HSE06 predicts that Zn3O2(OH)2 (P-3m1) has a computed energy band gap of 0.43 eV.